{"compound": "breakdown of Co(PF3)4 already adsorbed on cobalt (0001) into Co(PF3)3* and PF3*", "method": "optB88-vdW//rev-vdW-DF2", "remark": "this method puts whole depositions too far uphill; a bond is so stretched that an adsorbate may be little more than its pieces; a ligand is bound by another atom than usual", "ΔE of reaction with adsorbates at infinite separation [eV]": -1.69}
{"compound": "aminated monoclinic HfO2(001) (bridging NH2: 3.8 nm⁻², bridging OH: 3.8 nm⁻²)", "system": "surface Hf atom (bonded to 5 O and N, and to F of the adsorbate; 1.2 Å below the adsorbate-free surface's top heavy atom) beside intact adsorbed MoF6, coverage = 0.95/nm2", "method": "r2SCAN ΔSCF on r2SCAN+rVV10 geometries", "remark": "its lab check passed, but had no case like this; the surface is metastable, as it has a lower form; its calibration, in a metal, may not carry over; at best metastable, as a reacted form is lower; less sure for a transition metal in a compound", "binding energy E_b of the hafnium 4f7/2 level with respect to the vacuum level of the surface without adsorbates (calibrated to one measured line) [eV]": 20.67}